{"formula": "KNbTe2", "sg": "#194", "xc": "DFT-PBEsol", "remark": "without LO-TO splitting", "highest Γ-point phonon frequency [cm^-1]": 264}
{"formula": "2H-TaSe2", "sg": "P63/mmc", "xc": "rVV10", "remark": "without LO-TO splitting", "highest Γ-point phonon frequency [cm^-1]": 249}
{"formula": "SrCa4S5", "sg": "C2/m", "xc": "DFT-r2SCAN", "remark": "without LO-TO splitting", "highest Γ-point phonon frequency [cm^-1]": 282}
{"formula": "ordered Cd0.5Zn0.5Te", "sg": "#25", "case": "(001) in-plane biaxial strain of +2%", "xc": "DFT-r2SCAN", "remark": "without LO-TO splitting", "highest Γ-point phonon frequency [cm^-1]": 181}